DFT results

## LuGa3 (Pm-3m), r2SCAN structure
LAK + Boltzmann transport with a constant mean free path results
remark: the same calculation in r2SCAN missed its lab check
ordinary RH (295 K, B → 0): -0.726 ×10⁻¹⁰ m³/C

## Al1 Au2 (Pnma), structure optimized with r2SCAN, axes chosen so that c > a > b
r2SCAN + Boltzmann transport with a constant relaxation time results
remark: this method missed its lab check on Hall coefficients for a constant mean free path
low-field ordinary Hall constant at 295 K for a field applied along the a direction (positive if hole-like): 1.22 ×10⁻¹⁰ m³/C
295 K ordinary Hall coeff. (low field, B along b, − for electrons, + for holes): 0.561 ×10⁻¹⁰ m³/C
low-field ordinary Hall coefficient RH at 295 K for B ∥ c: 2.67 ×10⁻¹⁰ m³/C
direction-averaged ordinary low-field Hall coefficient RH at 295 K (negative for electrons): 1.48 ×10⁻¹⁰ m³/C

## unsupported 3-cation-layer (111) slab cleaved from ferroelectric o-Hf0.5Zr0.5O2 (Pca21), polar axis along c, alternating Hf and Zr planes, 4 H2O adsorbed per 45 Å² surface cell on each side
one-shot HSE06 on r2SCAN+rVV10 orbitals and geometries results
remark: not checked against measurements; some molecules are loosely bound and turn easily; sensitive to the arrangement of H; the k-mesh can miss a band edge
ionization potential (IP) on the positive-polarization side: 6.05 eV
IP on the negative side of the polarization: 8.42 eV
depth of the conduction band minimum below the vacuum level of the positive polar face: 0.76 eV
electron affinity (negative polarization face): 3.13 eV
calculated E_gap (counting any surface states): 5.29 eV

## Co2 Si2 Y1 (I4/mmm), (111) single crystal, transport along [1-10], fully diffuse surface scattering (p = 0)
r2SCAN + a Boltzmann size-effect model results
remark: not checked against measurements; its bulk resistivity comes from a calculation that missed its lab check
295 K resistivity of a square nanowire, 5 nm × 5 nm cross-section: 51.7 μΩ·cm
295 K resistivity of a square nanowire, 10 nm × 10 nm cross-section: 34.2 μΩ·cm
295 K resistivity of a square nanowire, 20 nm × 20 nm cross-section: 25.1 μΩ·cm